{"formula": "Li₂RbF₃", "sg": "I4/mmm, #139", "xc": "r²SCAN-L", "remark": "doubtful", "harmonic average of the effective mass of holes over crystal directions [m_e]": 2.397}
{"formula": "Cd6MgS7", "sg": "R3m", "xc": "TASK", "harmonic average of the effective mass of holes over crystal directions [m_e]": 0.580}
{"formula": "SrCaNBr", "sg": "R-3m", "xc": "AM05", "remark": "doubtful", "harmonic average of the effective mass of holes over crystal directions [m_e]": 2.335}
{"formula": "Cd₃CaF₄Cl₄", "sg": "Pm, #6", "xc": "rVV10", "remark": "doubtful", "harmonic average of the effective mass of holes over crystal directions [m_e]": 1.881}